Computed values

compound	symmetry	theory	result
Co3ScC	Pm-3m	r2SCAN meta-GGA	Vzz at the Sc nucleus 0.00 ×10²¹ V/m²; Vzz at the Co nucleus -3.65 ×10²¹ V/m²; asymmetry parameter of the electric field gradient at Co 0.00; Co quadrupolar coupling constant CQ (absolute value) 37.0 MHz; position of the highest-frequency peak in the cobalt NQR spectrum 7.94 MHz; Vzz at the C nucleus 0.00 ×10²¹ V/m²
MnCdSe2	P3m1	r2SCAN+rVV10	Vzz at the Cd nucleus -0.23 ×10²¹ V/m²; asymmetry parameter of the electric field gradient at Cd 0.48; Vzz at the Mn nucleus -0.26 ×10²¹ V/m²; asymmetry parameter of the electric field gradient at Mn 0.23; Mn quadrupolar coupling constant CQ (absolute value) 2.11 MHz; position of the highest-frequency peak in the manganese NQR spectrum 0.627 MHz
BiRhBa2N	P4/mmm	r2SCAN+rVV10	Vzz at the Bi nucleus 90.8 ×10²¹ V/m²; asymmetry parameter of the electric field gradient at Bi 0.00; Bi quadrupolar coupling constant CQ (absolute value) 926 MHz; position of the highest-frequency peak in the bismuth NQR spectrum 154 MHz; Vzz at the N nucleus -6.48 ×10²¹ V/m²; asymmetry parameter of the electric field gradient at N 0.00
Ag4In	I4/m	r2SCAN meta-GGA	Vzz at the Ag nucleus 1.20 ×10²¹ V/m²; asymmetry parameter of the electric field gradient at Ag 0.52; Vzz at the In nucleus 1.54 ×10²¹ V/m²; asymmetry parameter of the electric field gradient at In 0.00; In quadrupolar coupling constant CQ (absolute value) 28.7 MHz; position of the highest-frequency peak in the indium NQR spectrum 4.79 MHz